Calculated properties

amorphous Ta2O5 with 4.7 OH per nm², Cl atom (in ClH2Si; bonded to Si; accepting an H bond from O) of reacted SiH2Cl2 (split into ClH2Si (on O) and Cl (on Ta)), coverage 0.79 per nm²
functional: HSE06 ΔSCF on r²SCAN+rVV10 geometries
remark: not checked against measurements; one small patch, and a learned potential made the glass; the surface is metastable, as it has a lower form; other products may be lower
Cl 2p3/2 XPS chemical shift referenced to the Cl atom bonded to Si in the free SiH2Cl2 molecule: -1.72 eV

amorphous HfO2 with a surface OH density of 6.7 nm⁻², Cl atom (in Cl3Ge; bonded to Ge; one of 3 alike) of reacted GeCl4 (split into Cl3Ge (on O) and Cl (on Hf)), adsorbate coverage of 0.84 per nm²
functional: PBEsol ΔSCF on r²SCAN+rVV10 geometries
remark: not checked against measurements; one small patch, and a learned potential made the glass; other products may be lower
Cl 2p3/2 XPS chemical shift referenced to the Cl atom bonded to Ge in the free GeCl4 molecule: -1.88 eV

dimerized Ge(100) (2×1) with a monolayer of H, one on each dimer atom, Cl atom (in ClFH; bonded to H and F) of reacted ClF3 (split into ClF (on H) and 2 × F (on Ge)), adsorbate coverage of 0.78 per nm²
functional: HSE06 ΔSCF on r²SCAN+rVV10 geometries
remark: not checked against measurements; other products may be lower; less sure, as electrons probably drifted into a level that the hole pulls down
EB(Cl 2p3/2) − EB(Cl 2p3/2 of Cl bonded to 3 F in gas-phase ClF3): -9.05 eV

bare W(110) slab, Cl atom (bonded to 3 W of the surface; one of 2 alike) of the adsorbed product of the step WCl4* → WCl3* + Cl* (earlier: WCl5 dissociates at its bond to Cl), adsorbate coverage of 0.88 per nm²
functional: r²SCAN ΔSCF on r²SCAN+rVV10 geometries
remark: not checked against measurements; the product may have lower forms
Cl 2p3/2 BE shift (after adding the work function of the surface without adsorbates, reference: Cl attached to H in HCl vapor): -2.89 eV
Cl 2p3/2 BE shift, initial-state part (adsorbate-free surface WF added, reference: Cl bonded to H in gas-phase HCl): 1.50 eV
Cl 2p3/2 BE shift due to final-state effects, referenced to Cl bound to H in HCl vapor (WF of the adsorbate-free surface added to the BE): -4.39 eV

hydroxylated α-Al2O3(1-102) (4.1 terminal OH/nm², 4.1 bridging OH/nm²), Cl atom (bonded to Al of the surface; accepting 2 H bonds from O) of reacted SiH2Cl2 (split into ClH2Si (on O) and Cl (on Al)), adsorbate coverage of 0.82 per nm²
functional: HSE06 ΔSCF on r²SCAN+rVV10 geometries
remark: not checked against measurements; other products may be lower
Cl 2p3/2 XPS chemical shift referenced to the Cl atom bonded to Si in the free SiH2Cl2 molecule: -2.58 eV